Calculated properties

| crystal | space group | observed | theory | remark | E_form [eV/atom] |
|---|---|---|---|---|---|
| arsenic sulfoiodide | P-1 | - | rVV10 | - | -0.41 |
| TaSnS2Se2 | P-3m1 | - | vdW-DF | doubtful: it includes the strain energy of another functional's geometry | -0.59 |
| FeNiPt6 | I4/mmm | - | DFT-PBEsol | - | -0.12 |
| CrPt2Al | P4/mmm | - | DFT (LDA) | doubtful: it includes the strain energy of another functional's geometry | -0.47 |
| LuHfTi2N4 | P2/m | - | PET-OMat-S (machine-learned potential) | - | -1.79 |
| ordered ScAs0.5Sb0.5 | R-3m | - | DFT-r2SCAN | - | -1.35 |
| CoPdZrSi2 | C2 | - | DFT-r2SCAN | - | -0.75 |
| Cd3Zn3Se5Te | P3m1 | - | BLYP | doubtful: it includes the strain energy of another functional's geometry | -0.64 |
| MgRuIrSn | F-43m | - | DFT-HSE06 | - | -0.47 |
| Nb3P2 | P4/mbm | - | r²SCAN+SOC | - | -0.84 |
| Cu3Al | P63/mmc | Cu3Al (phase not stated): formation enthalpy = -16.8 kcal/mol, or -0.182 eV/atom (298 K) | MS-PBEl | - | -0.23 |
| Nb2Co8NiTi | P3m1 | - | DFT-PBEsol | - | -0.20 |
| Sc2V3Fe | P63/mmc | - | DFT-HSE06 | - | 0.31 |
| Mn7Os | I4/mmm | - | DFT-r2SCAN | doubtful: it includes the strain energy of another functional's geometry | 0.16 |
| Cs2ZrClBr5 | I4mm | - | LAK | doubtful: it includes the strain energy of another functional's geometry | -2.14 |
| AuAlSiO4 | I-4 | - | RPA@r²SCAN | doubtful: it includes the strain energy of another functional's geometry | -2.30 |